formula	space group	case	functional	remark	A_iso(²⁹Si) [MHz]	anisotropic part b of the silicon-29 hyperfine interaction (where A∥ = a + 2b) [MHz]
3C-SiC	F-43m, cubic	complex formed by a hydrogen interstitial defect and a boron-on-carbon substitution, 3C polytype, charge +1, spin 1/2, about C2v symmetry, nucleus: Si with 4 C at 1.88 to 1.90 Å, 4.78 Å from the atom with the most spin, mean of 2 alike	PBEsol on HSE06 geometries	probably depends on the cell's size; the isotropic part lacks core polarization	1.66	-1.65
zinc-blende Si0.5Ge0.5	F-43m, cubic	nickel-on-silicon substitution, an ordered alloy, charge -2, spin 1, about C3v symmetry, nucleus: Si with 4 Ge at 2.40 Å, 7.84 Å from the atom with the most spin, mean of 6 alike	HSE06	the isotropic part lacks core polarization	-3.70	-0.53
low quartz (SiO2)	-	complex formed by an oxygen self-interstitial and a sulfur-on-oxygen substitution, charge -1, spin 1/2, about C1 symmetry, nucleus: Si with 4 O at 1.59 to 1.64 Å, 2.89 Å from the atom with the most spin	PBEsol on HSE06 geometries	this charge is never the stable one; the isotropic part lacks core polarization	9.96	-0.42
beta-Si3N4	-	complex formed by a magnesium-on-silicon substitution and a hafnium-on-silicon substitution, charge -1, spin 1/2, about Cs symmetry, nucleus: Si with 4 N at 1.64 to 1.77 Å, 3.43 Å from the atom with the most spin, mean of 2 alike	PBEsol on HSE06 geometries	the isotropic part lacks core polarization	4.13	-0.44